Computed values

[HSE06] indium gallium zinc oxide in P2/m, No. 10, missing Zn atom, Ga and Zn ordered in rows, charge -1, spin 1/2, about Cs symmetry, nucleus: Ga with 5 O at 1.85 to 2.18 Å, 4.46 Å from the atom with the most spin, mean of 2 alike (remark: this charge is never the stable one): nuclear quadrupole coupling constant (NQCC) of gallium-69 = 15.2 MHz, asymmetry parameter η = 0.22, site spin magnetisation (Voronoi-cell integration) = 0.000 electrons
[ωB97M-V//r2SCAN+rVV10 with a CCSD(T) cluster correction] hydroxylated α-cristobalite SiO2(101) with 4.9 single silanols per nm², etch step (*O)3Si(OH) + HCl(g) → (*O)2SiCl(OH) + *OH (HCl breaking the Si-O back bond), 1.63 nm² supercell (remark: r2SCAN+rVV10 missed its lab check on barriers): activation barrier relative to the adsorbed state = 1.40 eV, transition-state energy relative to the separated reactants = 1.08 eV, energy barrier for the back reaction = 0.13 eV, overall energy barrier (largest energy rise from any state to any later state) = 1.40 eV
[harmonic transition-state theory on optB88-vdW//rev-vdW-DF2] elementary step MoO2Cl2* → MoOCl2* + O* on H-covered Mo(321) with 10.8 preadsorbed H atoms per nm², supercell area of 1.11 nm² (remark: the same calculation in rev-vdW-DF2 missed its lab check on clean surfaces' barriers; the layer rearranges into a higher form than its reference, and a lower one may exist; may be too fast, as any rise to the separated fragments isn't counted): log₁₀ of the reaction probability per gas-surface collision at 300 °C, without blocking by the layer = 0.0
[HSE06] elemental silicon, interstitial Y atom, charge +2, spin 1/2, about C3v symmetry, nucleus: Si with 4 Si at 2.34 to 2.36 Å, 4.58 Å from the atom with the most spin, mean of 3 alike: site spin magnetisation (Voronoi-cell integration) = 0.006 electrons, s-orbital spin population in the atom's PAW sphere = 0.001 electrons
[r2SCAN+rVV10] hydroxylated (-111)-oriented monoclinic HfO2 surface with 2.3 × 10¹⁴ terminal OH, 2.3 × 10¹⁴ bridging OH and 2.3 × 10¹⁴ H2O per cm², band of the scissor of OH2 bonded to Hf (3 modes per cell), 1.3 nm² surface cell (remark: not checked against measurements): IR intensity per cell with the field normal to the surface = 14 km/mol
[RPBE//rev-vdW-DF2] *CHCHC(C)O → *CCHC(C)O + *H over Ru(10-15) (remark: not checked against measurements): energy change of the surface reaction, each species adsorbed on its own = -0.39 eV
[r²SCAN] amorphous In-Ga-Zn oxide (In:Ga:Zn = 10:1:1), O atom (bonded to 3 In; 3.77 Å from the defect) at interstitial H (charge +1; as a hydroxyl; nearest metals Zn at 2.2 Å, In at 2.5 Å, In at 2.6 Å, In at 2.7 Å and In at 2.9 Å) (remark: such values missed their lab check; a learned potential made the glass): electric quadrupole coupling constant C_Q of the O-17 nucleus = 2.28 MHz, electric field gradient asymmetry parameter = 0.67
[r²SCAN] interstitial O in amorphous Ga-Zn oxide (Ga:Zn = 5:1), charge 0, as a peroxide ion, with O bonded to Ga at 1.94 Å, Ga at 2.27 Å, and O bonded to Ga at 1.92 Å, Zn at 2.25 Å, Ga at 2.32 Å (remark: a learned potential made the glass): O–O bond distance = 1.467 Å, highest harmonic wavenumber of the defect with the host atoms frozen = 914 cm-1, ⟨q_Bader⟩ of those O atoms = -0.71 e